Compound & Case & Method & Remark & Result \\
\hline
α-cristobalite SiO$_{2}$(101) slab terminated by 4.9 single Si–OH groups per nm² of surface & etch step (*CH2)SiF(CH3)2 + HF(g) + H2O(g) → *CH3 + H2O(g) + SiF2(CH3)2(g) (HF breaking the last Si-C back bond, with H2O as the proton's relay), A$_{cell}$ = 1.63 nm² & HSE06-D3(BJ)//r²SCAN+rVV10 with a ωB97M-V cluster correction & not checked against measurements & co-adsorption energy of both molecules before reaction (negative if bound) -1.21 eV; reaction energy (from the separated reactants to the separated products) -1.03 eV; reaction energy (from the separated reactants to the adsorbed products, before desorption) -2.10 eV; desorption energy of both gaseous products 1.07 eV \\
amorphous Si$_{2}$N$_{2}$O with NH$_{2}$, OH and NH surface densities of 1.7, 3.4 and 3.4 nm⁻², respectively & etch step (*NH)2(*O)Si(OH) + HF(g) + HF(g) → (*NH)(*O)SiF(OH) + *NH2 + HF(g) (HF breaking the Si-N back bond, with a second HF as the proton's relay), Si site with initial bond lengths Si-O 1.62, 1.66 Å and Si-N 1.70, 1.73 Å, breaking the 1.73 Å bond, 1.18 nm² cell & r²SCAN+rVV10 & not checked against measurements; one patch of a glass that a learned potential made; one site of one small amorphous model; the surface is metastable, as it has a lower form & co-adsorption energy of both molecules before reaction (negative if bound) -1.78 eV \\